Simulation summary

Q: What does rVV10 give for ZnFeSe2 [P-4m2] (remark: not the ground state)?
A: The magnetic moment is 0.99 μB/atom.